Calculated properties

When the (101) face of AuAg4 (I4/mmm) (film thickness 8.5 Å) is calculated with GGA-PBEsol, the work function is 4.40 eV. We ran optB88-vdW on S substituting for Br (site 1 of 2) in Ag2SnGeBr6 (R3) (1 in 18) (remark: doubtful: it includes the strain energy of another functional's geometry) and found that its substitutional energy is 1.06 eV. We ran r²SCAN on the (010) face of RuBiAs (P2_1/c) (film thickness 6.4 Å) and found that its electronic DOS in a window of about ±0.2 eV centered on the Fermi energy is 0.569 states/eV per atom. When a neutral Al monovacancy (next to 2 Ag, 8 Al and 2 Cu) in TiAgCuAl9 (P4mm) (24-atom supercell, elemental reference states) is calculated with HSE06 (remark: doubtful: it includes the strain energy of another functional's geometry), the E_f is 0.28 eV. We ran GGA-PBEsol on Rb2TiCl4Br2 (I4/mmm) and found that its single-crystal elastic constant C33 is 18.50 GPa, its single-crystal elastic constant C44 is 8.63 GPa, its Poisson's ratio from the Hill-averaged bulk and shear moduli is 0.275, its polycrystalline P-wave velocity is 2.563 km/s, its shear sound speed (polycrystalline) is 1.429 km/s and its θ_D from the mean sound velocity is 154.9 K. When NbF4 (I4/mmm) is calculated with r2SCAN+D3(BJ) (remark: doubtful: the average over energy may be far from the value at the Fermi level itself, and can even change the other way), the electronic DOS in a window of about ±0.2 eV centered on the Fermi energy is 0.423 states/eV per atom. We ran GGA-PBEsol on the (100) face of Ca3N2 (C2/m) (film thickness 12.1 Å) and found that its ionization potential is 2.60 eV. When a (11-20) thin film of Au2InSn (~8 Å thick, indexed on the ordered crystal's axes, outermost In replaced by Ag) is calculated with LDA, the calculated electronic band gap is 0.00 eV. We ran TASK on the (101) face of ordered YGa0.2Al0.8 (P4/mmm) (film thickness 10.5 Å) and found that its work function is 3.05 eV. When Ga incorporated on the In sublattice in Ir3InAl2 (P4/mmm) (1/4 substitution) is calculated with HSE06, the electronic DOS in a window of about ±0.4 eV centered on the Fermi energy is 0.176 states/eV per atom. When Mn3Si4 (I4/mmm) is calculated with MACE-MPA-0 (machine-learned potential), the softest optical mode frequency at q = 0 (negative if unstable) is 73.51 cm⁻¹. When the (100) surface of HfMn2P2 (I4/mmm) (7.6 Å film) is calculated with r2SCAN+rVV10 (remark: doubtful: the run may have ended in a false, metastable or unconverged electronic or spin state), the electronic DOS in a window of about ±0.2 eV centered on the Fermi energy is 0.616 states/eV per atom, the spin polarization near E_F is 5.54 % and the largest atomic spin magnetic moment is 3.462 μB. We ran r2SCAN+SOC on the (110) face of Ta2NbWC4 (P4mm) (film thickness 4.4 Å) and found that its work function is 3.50 eV. When the (100) surface of RbAgO2 (C2/c) (13.1 Å film) is calculated with HSE06, the mean NN distance is 2.162 Å, the slab thickness d between the centres of the outermost atoms is 11.34 Å and the min. internuclear distance is 1.971 Å. When PdZn5 (P-62m) is calculated with PET-OMAD-S (machine-learned potential), the G_VRH is 40.17 GPa, the Hill-averaged Young's modulus is 107.3 GPa, the single-crystal elastic constant C11 is 162.6 GPa, the single-crystal elastic constant C12 is 92.21 GPa, the single-crystal elastic constant C13 is 70.88 GPa and the single-crystal elastic constant C33 is 184.6 GPa. We ran HSE06@PBE on the (10-10) face of PbCdSe2 (P6_3mc) (film thickness 11.0 Å) and found that its calculated smallest direct gap is 1.988 eV. We ran HSE06+D3 on a freestanding sheet of CuC4NH3I (P-1) (1-layer-thick film) and found that its electron affinity χ is 3.25 eV. When Fe incorporated on the Ni sublattice in Ni2Mn3O8 (C2/m) (1/8 substitution) is calculated with HSE06, the substitutional energy is -0.38 eV. We ran GGA-PBEsol on the (001) face of Pd4Al (P2_13) (film thickness 6.6 Å) and found that its electronic DOS in a window of about ±0.2 eV centered on the Fermi energy is 0.690 states/eV per atom. When a neutral Co antisite on the Ac site in Ac2CoSnO6 (C2/m) (supercell size: 30 atoms) is calculated with CAM-B3LYP (remark: not the ground state; doubtful), the calculated widest band gap in the vicinity of the Fermi level is 3.855 eV. When Sb incorporated on the Al sublattice in rhombohedral BiAlO3 (R3c) (1/8 substitution) is calculated with GGA-PBEsol, the substitutional energy is 7.07 eV. When Ta incorporated on the Y sublattice in YScPt2 (P2_1/m) (1/8 substitution) is calculated with LDA, the electronic DOS in a window of about ±0.4 eV centered on the Fermi energy is 0.550 states/eV per atom. We ran GGA-PBEsol on Pd substituting for Ru in Mo2RuAl5 (P4/mmm) (1 in 4) and found that its a is 3.801 Å, its c is 8.167 Å, its average distance from the dopant site to its 12 nearest neighbors is 2.743 Å and its change in average atomic volume is 0.550 %. We ran r²SCAN on Sb substituting for Cu in SrCu2O3 (Cmmm) (1 in 12) and found that its a is 3.957 Å, its lattice constant b is 11.57 Å, its c is 3.537 Å, its average distance from the dopant site to its 4 nearest neighbors is 2.063 Å and its change in average atomic volume is 2.239 %. We ran MS0 on a neutral Al monovacancy (site 4 of 7) in Ti4NbAl11 (P4mm) (64-atom supercell, elemental reference states) (remark: doubtful: it includes the strain energy of another functional's geometry) and found that its E_f is 2.41 eV. We ran vdW-DF3-opt1 on the (110) face of Pd7Al3 (C2/m) (film thickness 15.4 Å) and found that its work function is 4.89 eV. When the (100) face of K2SnBr4 (C2/m) (film thickness 12.4 Å) is calculated with N12, the ionization potential is 6.11 eV. When Mn3FeNi12 (Cmmm) is calculated with r²SCAN, the electronic DOS in a window of about ±0.4 eV centered on the Fermi energy is 0.539 states/eV per atom, the spin polarization near E_F is -33.79 % and the largest atomic spin magnetic moment is 3.635 μB. When NbMo2Se6 (Cm) is calculated with HSE06+D3(BJ), the electronic DOS in a window of about ±0.2 eV centered on the Fermi energy is 0.304 states/eV per atom. When Zr5Mo (P4/mmm) is calculated with LDA, the electronic DOS in a window of about ±0.2 eV centered on the Fermi energy is 1.625 states/eV per atom. When Ta incorporated on the vanadium sublattice in Nb6VPd (I4/mmm) (1/4 substitution) is calculated with mBEEF, the electronic DOS in a window of about ±0.4 eV centered on the Fermi energy is 0.990 states/eV per atom. When a neutral Te monovacancy in Hf2ZrS4Te2 (P-3m1) (36-atom supercell, elemental reference states) is calculated with r2SCAN+D3(BJ)-ATM, the E_f is 3.11 eV.